(10-17)-oriented Sc4SeTe2 surface [R-3m]
functional: r2SCAN
remark: on (10−17), with the saddle 0.07 eV below the gas
r2SCAN H2(g) dissociative chemisorption barrier: 0 eV

LaMg3 [Fm-3m], (110) surface
functional: r2SCAN
remark: on (110), with the saddle 0.11 eV below the gas
r2SCAN H2(g) dissociative chemisorption barrier: 0 eV